Computed values

At the RPBE on r2SCAN geometries level, P_Ta in a-Cu50Ta50 (avg. over sites) (remark: not checked against measurements; a learned potential made the glass; some hops differ from the host atom's; only 1 site gave a value; sites were chosen for an easy hop of the host's atom) shows an energy gained on bringing a Ta vacancy from far away to a neighbouring site of 0.00 eV. At the r2SCAN molecular dynamics level, one impact of a neutral 25 eV Ne atom on SiO2 (amorphous, 1.4 free OH/nm²) (incident along the normal, aimed at a point 0.1 Å from the highest Si atom, on a line that passes 1.28 Å from O at the top and 1.96 Å from H 0.1 Å above the top, slab at 0 K, depths below the host's highest atom, negative above it) (remark: the total energy wasn't well conserved; one trajectory, not a mean; a learned potential made the glass) shows a slab kinetic energy at 0.8 fs of 0.00 eV, a slab kinetic energy at 5.1 fs of 0.00 eV, a slab kinetic energy at 9.3 fs of 0.08 eV, a slab kinetic energy at 14 fs of 1.68 eV, a slab kinetic energy at 18.7 fs of 6.23 eV and a slab kinetic energy at 21.2 fs of 9.46 eV. At the ωB97M-V/SMD//B3LYP-D4 level, the aqueous cleavage of the Si-O bond of Si(OH)3-OSiH3 (a cluster model of SiO2) by OH⁻ (6 further explicit waters, etchant at 1 mol/L, associative path) (remark: this method missed its lab check) shows a ΔE‡_elec(gas) contribution to ΔG‡ (25 °C) of 23.9 kJ mol⁻¹, a continuum solvation term of the activation Gibbs energy ΔG‡ at 25 °C of 26.3 kJ mol⁻¹, a vibrational zero-point term in the activation Gibbs energy at T = 25 °C of 0.6 kJ mol⁻¹, a thermal correction to ΔH‡ at 25 °C (ZPE not included) of -4.1 kJ mol⁻¹ and an entropic contribution (−TΔS‡) to the Gibbs free energy of activation at 25 °C of 9.2 kJ mol⁻¹. According to harmonic transition-state theory on rev-vdW-DF2, the reaction IrCl* → Ir* + Cl* on Al/Ir-terminated IrAl(110) precovered with 6.8 Al(CH3) per nm² (slab area 1.02 × 10⁻¹⁴ cm² per cell) (remark: this method missed its lab check on clean surfaces' barriers; only an estimate, as no saddle converged) has a log10 of the forward rate constant in s⁻¹ at 200 °C of -8.1, a log10 of the forward rate constant in s⁻¹ at 300 °C of -4.4 and a log10 of the forward rate constant in s⁻¹ at 400 °C of -1.8.